monoclinic ordered Ga0.4Al0.6Sb [Cm] by HSE06@PBE => theoretical largest energy gap near the Fermi level 1.313 eV, theoretical occupied-unoccupied gap 1.313 eV
triclinic In3GaAl4N8 [P1] by BLYP (remark: doubtful: it includes the strain energy of another functional's geometry) => formation enthalpy -0.84 eV per atom
rhombohedral GeTiO3 [R-3], two-dimensional crystal, 1-layer-thick film by DFT-LDA => EA 4.02 eV
Ir2Ni, thin film exposing the (0001) face, thickness ≈ 13 Å, indexed as {111} in the underlying cubic cell by LDA (VWN) => magnetic moment per atom 0.00 μB per atom
monoclinic Zr2Nb3C2N3 [Cm] by MACE-MPA-0 (machine-learned potential) => formation enthalpy -1.05 eV per atom
w-BN [P63mc], (11-20) surface, 6.4 Å film by DFT (PBE) => ionization potential 6.48 eV
orthorhombic Sc6AlGa3N10 [Amm2] by mBJ => theoretical band gap 1.42 eV
monoclinic BiVS2Se2 [Pm] by PBE+D3(BJ) => average layer spacing d_avg 5.466 Å
rhombohedral MoIr [R-3m], H_i^{×} defect, Ir-rich limit, 32-atom supercell by SevenNet-0 (machine-learned potential) => E_form 0.61 eV
1T-iridium ditelluride, (10-10) facet, 3.4 Å thin film by optB88-vdW => density of states within about 0.2 eV of the Fermi energy 1.565 states/eV per atom
cubic LiCuTi4S8 [F-43m] by r2SCAN meta-GGA => formation enthalpy -1.49 eV per atom
Sr2ZrTiO6 [P4mm] by SevenNet-0 (machine-learned potential) => volume 13.8 Å3/atom
PbFCl-type zirconium oxysulfide, (100) facet, 14.4 Å thin film by DFT-LDA (remark: doubtful: it includes the strain energy of another functional's geometry) => surface energy γ 1.32 J/m2
graphite (carbon) [P63/mmc], two-dimensional crystal, 5L by rev-vdW-DF2 => average nearest-neighbor distance 1.424 Å, height difference Δz between the highest and lowest atoms 13.26 Å, average layer spacing d_avg 3.315 Å
trigonal CaAl2PbSi [P3m1], (11-20) facet, 4.3 Å thin film by DFT (PBE) => surface energy γ 0.55 J/m2
hexagonal TaVWN3 [P-6], Nb_Ta defect, x_Nb = 16.7% by DFT (PBEsol) => density of states within about 0.4 eV of the Fermi energy 0.557 states/eV per atom